Simulation summary

ωB97X-D3(BJ) run on gas-phase reaction Ru(cyclo[CHCHCHCHN])(EtCp) + Si(OH)3(Si(OH)3) → Ru(cyclo[CHCHCHCHN])(Si(OH)3) + Si(OH)3(cyclo[C(CH2CH3)CHCHCHCH]), second reactant: a molecular model of an oxygen vacancy, which is an Si-Si bond; surface modeled: silica finished: Ru-Si distance (new bond in the first product) = 2.27 Å, Ru-Si Mayer bond order (new bond in the first product) = 1.01, Hirshfeld charge on the Ru in the first product = 0.26 e